Calculated properties

Within r2SCAN+rVV10, the band of the rock of CH3 bonded to C (mixed with the C-C stretch of CH2 bonded to C and Si; wag of CH2 bonded to C and Si; one mode per cell) at the reacting site after the step O-H* + Si(nPr)Cl3 → O-Si(nPr)Cl2* + HCl on amorphous SiO2 with a surface OH density of 4.1 nm⁻² (cell area 1.5 nm²) (remark: one small patch, and a learned potential made the glass; the product may have lower forms) is found to have a weight of the assigned motion in the band of 37 %.